HSE06 on r2SCAN geometries gives heavily vanadium-doped SiGe (F-43m, 1.5×10²¹ dopant atoms/cm³ on 6.25% of the silicon sites) (ordered alloy, periodic array of neutral dopants, at the undoped r2SCAN lattice, no spin-orbit coupling) (remark: not checked against measurements; unreliable, as the coarse k-mesh may polarize the carriers falsely; its carriers are neither clearly free nor bound) a conduction-band-edge spin splitting ΔEc (minority − majority) of 0.050 eV.